Calculated properties

Within GGA-PBEsol, Ba4In2O [I4_1/amd, tetragonal] is found to have a lowest optical-branch frequency at the BZ center (negative for an imaginary mode) of 30.08 cm⁻¹.

A neutral Rh vacancy (site 2 of 4) in Sc3Rh7P4 [C2/m] (28-atom cell, from the pure elements) was studied in r2SCAN+D3(BJ)-ATM (remark: doubtful: it includes the strain energy of another functional's geometry), where its formation energy E_f equals 1.91 eV.

Within GGA-PBEsol, Sc6Rh5Ge [Immm, orthorhombic] is found to have a lowest optical-branch frequency at the BZ center (negative for an imaginary mode) of 71.31 cm⁻¹.

Within GGA-PBEsol, MnPdAl2 [P4/mmm, tetragonal] (remark: without LO-TO splitting) is found to have a maximum zone-center phonon frequency (no LO-TO splitting) of 327 cm⁻¹.

Mg_Sr (4-fold site) in strontium hafnium oxide [Cmcm, orthorhombic] (1 out of 8) was studied in PET-OMat-S+D3(BJ) (machine-learned potential), where its ΔE_sub equals 2.10 eV.

Within GGA-PBEsol, Sn_Ni (site 1 of 2) in SrNi4O8 [R-3m, rhombohedral] (1 out of 8) is found to have an a-axis lattice constant of 5.792 Å, a cell length c of 17.59 Å, an average distance from the dopant site to its 6 nearest neighbors of 2.044 Å and an atomic volume change ΔΩ/Ω0 of 3.967 %.

O substituting for S (next to 4 Bi) in SrBi2S4 [Cmcm] (1 in 16) was studied in DD-RSH-CAM (remark: doubtful: the cell's symmetry or starting geometry may have kept it from a lower structure), where its calculated largest spacing between adjacent energy levels near the Fermi level equals 1.497 eV and its calculated HOMO-LUMO gap equals 1.497 eV.

Within AM05, neutral O_i in PtNi5Al6 [Pmmm, orthorhombic] (24 atoms per supercell) is found to have a density of states within about 0.4 eV of the Fermi energy of 0.371 states/eV per atom.

The (11-20) surface of Ir3Zn [P-6m2] (8.2 Å film) was studied in GGA-PBEsol, where its vacuum work function equals 4.89 eV.

Within PET-OMat-S (machine-learned potential), Nb_Hf in HfTi5AlC3 [R3m, rhombohedral] (1 out of 4) is found to have a ΔE_sub of 0.10 eV.

Neutral Pd_Sb (site 3 of 3) in Sr2PdPt3Sb4 [P-4m2, tetragonal] (30 atoms per supercell) was studied in TM, where its density of states within about 0.4 eV of the Fermi energy equals 0.474 states/eV per atom.

Neutral v_Te (site 2 of 4) in HgZn2SeTe2 [Pm, monoclinic] (24 atoms per supercell) was studied in r²SCAN, where its calculated largest spacing between adjacent energy levels near the Fermi level equals 0.891 eV and its calculated HOMO-LUMO gap equals 0.891 eV.

ordered HfAs0.5P0.5 [R-3m, rhombohedral] was studied in MACE-MPA-0 (machine-learned potential), where its lowest optical-branch frequency at the BZ center (negative for an imaginary mode) equals 77.12 cm⁻¹.

The (0 0 1) surface of DyAgTe2 [P-42_1m, tetragonal] (slab thickness = 4.7 Å) was studied in r²SCAN (remark: doubtful: the cell isn't fully relaxed), where its surface formation energy equals 0.26 J m⁻².

Pd5Ni [P4/mmm, tetragonal] was studied in EAM (force field), where its bulk modulus equals 181 GPa.

YMn2GeSi [I4mm] was studied in GGA-PBEsol, where its magnetic moment equals 0.71 μ_B/atom.

Within GGA-PBEsol, Br substituting for S (site 1 of 2) in Hf3ZrS2Se6 [P3m1] (1 in 8) (remark: doubtful) is found to have a total magnetic moment per cell of 0.000 μB and a maximum spin magnetic moment on a single atom of 0.000 μB.

Ta_Sc (site 1 of 3) in Sc4InBiO [P2_1/m, monoclinic] (1 out of 16) was studied in HSE (remark: doubtful: it includes the strain energy of another functional's geometry), where its ΔE_sub equals 2.81 eV.

Within SG4, In_Al (site 1 of 3) in Ni4AuAl3 [P4/mmm, tetragonal] (1 out of 12) is found to have a ΔE_sub of 1.62 eV.

The (110) surface of Ti5Rh4Pt [P4/mmm] (4.1 Å film) was studied in r²SCAN, where its mean distance to the closest neighbouring atom equals 2.593 Å, its distance between the top and bottom atomic planes of the slab equals 2.178 Å and its shortest nearest-neighbor distance equals 2.565 Å.

Within r²SCAN, Cs4CrTe4 [I-42m] is found to have an E_form of -0.98 eV atom⁻¹.

ordered AlSb0.5As0.5 [Cmmm, orthorhombic] was studied in DFT-LDA (remark: doubtful: it includes the strain energy of another functional's geometry), where its E_form equals -0.21 eV atom⁻¹.

TiTaCu [P4/nmm, tetragonal] was studied in HSE, where its density of states within about 0.4 eV of the Fermi energy equals 0.749 states/eV per atom.

The (1 0 1) surface of CaAgF4 [I4_1/a, tetragonal] (slab thickness = 9.9 Å) was studied in GGA-PBEsol (remark: doubtful: the cells may differ in a second way, such as a distortion that only some of them made, so their differences needn't come from the stated change), where its surface formation energy equals 0.11 J m⁻².